DFT results

Crystal & System & Functional & ¹⁷O isotropic hyperfine coupling constant [MHz] & ¹⁷O anisotropic hfi parameter (A∥ − a)/2 [MHz] & net spin within the atom's Voronoi cell [electrons] & Site-projected net spin of s character (PAW sphere) [electrons] & N$_{p}$↑ − N$_{p}$↓ in the atom's PAW sphere [electrons] \\
\hline
m-HfO$_{2}$ & Cu–Zr defect pair ($\mathrm{Cu_{i}}$–$\mathrm{Zr_{Hf}}$), charge +2, spin 1/2, about C1 symmetry, nucleus: O with 1 Cu at 1.91 Å, 2 Hf at 2.15 to 2.18 Å and 1 Zr at 2.23 Å, 1.91 Å from the atom with the most spin & HSE06 & -40.0 & -16.3 & 0.090 & 0.005 & 0.077 \\